Computed values

Task: estimate the r²SCAN result for UON (Pnma).
Answer: ΔEf -2.62 eV per atom

Q: What does r²SCAN give for In3Au2CuSc3 (P-62m)?
A: The mean atomic volume is 19.6 Å^3/atom.

Task: estimate the r²SCAN result for Cu4MgGe (F-43m).
Answer: G 54.6 GPa, elastic modulus (E) 142 GPa, Poisson coefficient 0.30, ρ_calc 7.21 g/cm³, bulk modulus 117 GPa and universal anisotropy index A^U 0.17

Q: What does HSE06 give for Ba3Ag3InTe6 (Cmc21)?
A: The calculated band gap is 1.33 eV.

Task: estimate the r²SCAN result for Sr2CuAg2 (C2/m).
Answer: mean atomic volume 27.3 Å^3/atom

Task: estimate the r²SCAN result for Th2N2Po (I4/mmm).
Answer: ΔEf -1.99 eV per atom

Q: What does r²SCAN give for Na4LiBiO5 (C2/m)?
A: The average Bader volume of Na is 8.5 Å^3, the average Bader volume of Li is 3.8 Å^3, the average Bader volume of Bi is 13.2 Å^3 and the average Bader volume of O is 17.9 Å^3.

Task: estimate the r2SCAN+U+rVV10 result for Rb2NaTiBr6 (C2/m).
Answer: calculated direct band gap 1.58 eV

Q: What does r²SCAN give for InPt2Mg2 (P4/mbm)?
A: The hyperbolic bandwidth is 0.00 eV and the average interband ε₂ between 800 and 2500 nm is 57.

Q: What does r²SCAN give for K2NpO6 (C2/m)?
A: The distance between nearest oxygen atoms is 1.33 Å, the shortest Np–O bond length is 1.87 Å and the shortest K–O bond length is 2.71 Å.

Q: What does r²SCAN give for La3Li4Ge4 (Immm)?
A: The 5d orbital population per La atom (occupied states) is 2.1, the lanthanum 5d band centre (filled states only, Fermi level at zero) is -1.68 eV, the 4f orbital population per La atom (occupied states) is 0.1, the lanthanum 4f band centre (filled states only, Fermi level at zero) is -0.95 eV, the 4s orbital population per Ge atom (occupied states) is 1.4 and the germanium 4s band centre (filled states only, Fermi level at zero) is -7.56 eV.

Q: What does r2SCAN+rVV10 give for LaNaFr2At6 (Fm-3m)?
A: The mean Bader effective charge QB of Fr is 0.85 e, the mean Bader effective charge QB of Na is 0.85 e, the mean Bader effective charge QB of La is 1.78 e and the mean Bader effective charge QB of At is -0.72 e.